compound & space group & case & theory & remark & result \\
\hline
beta-TaNO & P2$_{1}$/c, no. 14 & substitutional copper impurity at the tantalum site, 1 out of 8 & r2SCAN+rVV10 & - & total magnetic moment per cell 2 μB; largest on-site spin moment 0.597 μB \\
tetragonal BiOBr & P4/nmm, no. 129 & neutral vacant bromine site, simulation box of 24 atoms & r2SCAN+D3(BJ) & doubtful: the moment doesn't fit the electron count, so bands are partly filled on this k-mesh & total magnetic moment per cell 0.777 μB; largest on-site spin moment 0.052 μB \\
SiP$_{2}$O$_{7}$ & P2$_{1}$/c, no. 14 & substitutional indium impurity at the silicon site, 1 out of 4 & BLYP & - & total magnetic moment per cell 0.998 μB; largest on-site spin moment 0.115 μB \\
Sr$_{3}$Bi$_{2}$Se$_{6}$ & R-3m, no. 166 & neutral vacant selenium site (next to 6 Sr), simulation box of 33 atoms & vdW-DF-cx & - & total magnetic moment per cell 0.000 μB; largest on-site spin moment 0.000 μB \\
SrCuInS3 & Cmcm & As substituting for S (6-fold site), 1 in 18 & r2SCAN meta-GGA & doubtful & total magnetic moment per cell 0.999 μB \\
LiBa$_{4}$Ta$_{3}$O$_{12}$ & Im-3m, no. 229 & neutral lithium on the tantalum site, simulation box of 40 atoms & PBEsol+SOC & - & total magnetic moment per cell 3.956 μB; largest on-site spin moment 0.652 μB; highest atom-resolved orbital moment m$_{L}$ in absolute value 0.018 μB \\
K$_{2}$Mn$_{3}$S$_{4}$ & P2/c, no. 13 & neutral vacant manganese site (site 2 of 2), simulation box of 36 atoms & r2SCAN meta-GGA & not the ground state & total magnetic moment per cell 53 μB; largest on-site spin moment 4.329 μB \\
BeSnPAs & I212121 & Bi substituting for Sn, 1 in 10 & r2SCAN meta-GGA & - & total magnetic moment per cell 1 μB; largest on-site spin moment 0.129 μB \\